Sc$_{7}$Rh$_{2}$Se$_{2}$ (Imm2) was studied in r2SCAN meta-GGA, where its spectral width of the hyperbolic regime equals 0.00 eV and its mean imaginary part of the interband dielectric function from 800 to 2500 nm equals 34.